Simulation summary

Formula & Space group & Case & Method & Remark & Result \\
\hline
restructured C54 TiSi$_{2}$(001) with 7.7 I nm⁻² adsorbed on the initially bare surface & - & reaction 1/2 I2(g) → I(surface), in-plane supercell area: 1.57 nm2 & RPBE//r²SCAN+rVV10 & not checked against measurements; a rebuilt layer, which a real surface needn't reach & mean reaction energy (from zero up to this coverage) -0.98 eV; mean reaction energy (from 5.1 per nm² up to this coverage) 0.10 eV \\
bare rutile GeO$_{2}$(110) & - & ordered monolayer of the phosphonic acid C8H19O3P (R-PO(OH)2 → RPO3H* + H*, R = octyl, H* on a surface anion) & rev-vdW-DF2 & not checked against measurements; sensitive to the slab's thickness; a small difference, which magnifies errors; at one density or more, a proton has passed between the heads, so the equation gives their average form & reaction energy per added molecule (on going from 2.80 to 3.74 per nm², negative if favourable) -1.7 eV \\
m-ZrO$_{2}$ & - & Ge$_{\mathrm{Zr}}$–La$_{\mathrm{Zr}}$ pair, charge 0, spin 1/2, about C1 symmetry, nucleus: O with 3 Zr at 2.05 to 2.17 Å, 2.7 Å from the atom with the most spin & PBEsol on HSE06 geometries & a lower, rearranged state exists & isotropic ¹⁷O hyperfine coupling a -2.38 MHz; axial ¹⁷O hyperfine coupling b (A∥ = a + 2b) -4.46 MHz; quadrupole coupling eQVzz/h of ¹⁷O -0.48 MHz; net spin on the atom (in its Voronoi cell) 0.027 electrons \\
Al$_{3}$Nb & I4/mmm, tetragonal & vacancy-mediated Mg diffusion, replacing aluminum, with an aluminum-site vacancy as its partner & RPBE on r²SCAN geometries & not checked against measurements; activation energies built on it missed their lab check & migration barrier (within the (001) plane) 0.97 eV; upper bound on the migration barrier (in all three dimensions) 1.35 eV; top of the highest hop in which the guest moves (above the lowest guest-vacancy pair) 0.79 eV \\
gas-phase reaction Hf(CH3O)3Cp + SiH(OSiH3)3 → HfH(CH3O)3 + Si(OSiH3)3(cyclo[CHCHCHCHCH]) & - & second reactant: a molecular model of a hydride; surface modeled: silica & ωB97M-V//ωB97X-D3(BJ) & another of the model's groups binds in the highest saddle, which may lie too low & Eckart tunneling factor at the highest transition state (100 °C) 1; Eckart tunneling factor at the highest transition state (200 °C) 1; Eckart tunneling factor at the highest transition state (300 °C) 1; Eckart tunneling factor at the highest transition state (400 °C) 1 \\
clean monoclinic HfO$_{2}$(001) slab & - & Hf atom (bonded to 4 N, and to 2 O of the surface) of intact adsorbed Hf(NMe2)4, at a coverage of 0.95/nm² & r²SCAN ΔSCF on r²SCAN+rVV10 geometries & its lab check passed, but had no case like this; the surface is metastable, as it has a lower form; partly dissociated, with a bond stretched by over 18%; includes a rearrangement of the slab; its calibration, in a metal, may not carry over; less sure for a transition metal in a compound & core-level Hf 4f7/2 binding energy (from the vacuum level of the adsorbate-free surface, calibrated to one measured line) 21.05 eV \\
amorphous 3:1:2 indium-gallium-zinc oxide & - & O atom (neighbours Ga at 1.88 Å (which has 4 O), In at 2.08 Å (5 O), Zn at 2.16 Å (4 O), In at 2.28 Å (6 O); 2.06 Å from the defect) at an O vacancy (charge +2; the missing O was bonded to 1 In, 1 Ga and 1 Zn; nearest metals Zn at 1.8 Å, Ga at 2.0 Å, In at 2.6 Å, In at 3.3 Å and In at 3.4 Å), 1 eV broadening, energies calibrated against the measured ZnO peak & LAK with a full core hole on r²SCAN geometries & such values missed their lab check; a learned potential made the glass; the structure isn't a minimum in HSE06 & onset of the O K-edge absorption (where the cross-section reaches 0.25 Mb) 531.91 eV; centroid of the O K-edge absorption (over 528 to 548 eV) 538.51 eV; peak energy of the O K-edge absorption (1st of 3 peaks) 533.7 eV; peak energy of the O K-edge absorption (2nd of 3 peaks) 537.1 eV; peak energy of the O K-edge absorption (3rd of 3 peaks) 539.5 eV \\
LaCl$_{3}$ (10$\bar{1}$0) surface & - & reaction La(acnac)* + Cl* + Hacnac(g) → La(acnac)2* + HCl(g) (acnac = 4-iminopent-2-en-2-olate) at a top La atom (originally bonded to 8 Cl), in-plane supercell area: 1.96 nm2 & RPBE//r²SCAN+rVV10 & not checked against measurements & reaction energy of the ligand's uptake 0.79 eV \\